Calculated properties

## ordered Mg0.125Zn0.875Se (F-43m), Ti replacing Mg (Ti_Mg), chemically ordered alloy
DD-RSH-CAM results
remark: a further charge may be stable; this method missed its lab check
most positive stable charge: 2 e
lowest charge state that is stable: 0.00 e